Computed values

Co4SiGe (Pmn21) was studied in PBEsol+DMFT, where its largest long-lived d-shell local moment in the paramagnetic state equals 0.306 Bohr magnetons, its largest instantaneous d-shell magnetic moment equals 1.418 Bohr magnetons and its quasiparticle mass renormalisation equals 1.579.